{"formula": "Ba3HfTi2O9", "sg": "P-3m1", "case": "(10-10) surface, sites: 1", "xc": "the study of adsorption in the RPA (on RPBE's orbitals and r2SCAN's structures)", "RPA adsorption energy of CO [eV]": -0.22}
{"formula": "ordered Hf0.5Ti0.5Ir3(1 1 1) surface", "sg": "Fm-3m", "case": "sites: 2", "xc": "RPA, on RPBE's structures", "RPA adsorption energy of CO [eV]": -1.89}
{"formula": "GaTi3O(0 0 1) surface", "sg": "Cmcm", "xc": "RPA, on RPBE's structures", "RPA adsorption energy of CO [eV]": -2.41}
{"formula": "Ga6MoTi(0 1 0) surface", "sg": "Cmcm", "xc": "RPA, on RPBE's structures", "RPA adsorption energy of CO [eV]": -1.58}
{"formula": "Hf14Li7N18(0 0 1) surface", "sg": "C2/m", "case": "sites: 1", "xc": "RPA, on RPBE's structures", "RPA adsorption energy of CO [eV]": -0.21}
{"formula": "BiNi(0 1 0) surface", "sg": "Cmcm", "xc": "RPA, on RPBE's structures", "RPA adsorption energy of CO [eV]": -0.66, "ΔE_H* − ΔE_CO* at the RPA level [eV]": 0.76}
{"formula": "Sn2InRh2Sb(0 0 1) surface", "sg": "Fmm2", "case": "sites: 2", "xc": "RPA, on RPBE's structures", "RPA adsorption energy of CO [eV]": -0.50}
{"formula": "V4Pd2C3", "sg": "P-3m1", "case": "(0001) surface", "xc": "RPA, on RPBE's structures", "RPA adsorption energy of CO [eV]": -0.63}
{"formula": "In3Cu3Pd4Ni2(0 0 1) surface", "sg": "P-1", "case": "sites: 2", "xc": "RPA, on RPBE's structures", "RPA adsorption energy of CO [eV]": -1.34}
{"formula": "In2Ba3O6(0 0 1) surface", "sg": "I4/mmm", "case": "sites: 1", "xc": "RPA, on RPBE's structures", "RPA adsorption energy of CO [eV]": -0.16}
{"formula": "URh6Sn", "sg": "P4/mmm", "case": "(001) surface", "xc": "RPA, on RPBE's structures", "RPA adsorption energy of CO [eV]": -1.48}
{"formula": "Ga2Pt5Sc(0 0 1) surface", "sg": "I4/mmm", "case": "sites: 2", "xc": "RPA, on RPBE's structures", "RPA adsorption energy of CO [eV]": -0.06}